Computed values

Mn9Ni2Pt [P4/mmm, no. 123] by DFT (LDA) (remark: not the ground state; doubtful: it includes the strain energy of another functional's geometry) -> formation enthalpy -0.03 eV atom⁻¹
niobium(V) oxide (Nb2O5) [I4/mmm, no. 139] by PBE+D2 (remark: doubtful: it includes the strain energy of another functional's geometry) -> formation enthalpy -2.50 eV atom⁻¹; vs observed: Nb2O5 (phase not stated): formation enthalpy = -2.869 eV/atom (298 K)
AgW4 [I4/m, no. 87] by PET-OMAD-S (machine-learned potential) -> formation enthalpy 0.42 eV atom⁻¹
Zn6Te5S [P31m] by DFT-PBEsol -> formation enthalpy -0.45 eV atom⁻¹
Ge6NbTa2 [C222, no. 21] by PET-OMat-S (machine-learned potential) -> formation enthalpy -0.27 eV atom⁻¹
PtRuSi2Zr [I-4m2, no. 119] by PET-OMat-S (machine-learned potential) -> formation enthalpy -0.86 eV atom⁻¹
F7K2NiV [Imma, no. 74] by PBE+U -> formation enthalpy -2.98 eV atom⁻¹
HfSnTe4, two-dimensional structure by DFT-PBE -> formation enthalpy -0.44 eV atom⁻¹
BaHf2O6Sr [Fm-3m, no. 225] by SevenNet-l3i5 (machine-learned potential) -> formation enthalpy -3.37 eV atom⁻¹
Li8ZrO6 [R-3] by DFT-PBE (remark: doubtful: it includes the strain energy of another functional's geometry) -> formation enthalpy -2.18 eV atom⁻¹; vs observed: formation enthalpy = -3564.8 kJ/mol, or -2.4631 eV/atom (298 K)
Nb3Ti [P2/m, no. 10] by MACE-MPA-0 (machine-learned potential) -> formation enthalpy 0.01 eV atom⁻¹
Ge3Ir3PdSi [Pm, no. 6] by DFT (LDA) (remark: doubtful: it includes the strain energy of another functional's geometry) -> formation enthalpy -0.48 eV atom⁻¹
HfO8Si2Sn [Pmmm, no. 47] by DFT-PBE -> formation enthalpy -2.29 eV atom⁻¹
BiF2H [P4/mmm, no. 123] by DFT-PBEsol -> formation enthalpy -1.37 eV atom⁻¹
As4Ga4InSb [R3m, no. 160] by DFT-PBE (remark: doubtful: it includes the strain energy of another functional's geometry) -> formation enthalpy -0.25 eV atom⁻¹
EuS2Sr [P4/mmm, no. 123] by DFT (r2SCAN) (remark: doubtful: it includes the strain energy of another functional's geometry) -> formation enthalpy -2.48 eV atom⁻¹